First-principles data

formula	system	method	remark	Rh–P interatomic distance [angstrom]
gaseous Rh(PMe3)⁻	singlet, anion of: (trimethylphosphine)rhodium	ωB97X-D3(BJ)	more diffuse functions might bind the anion more; the ion is at best metastable	2.050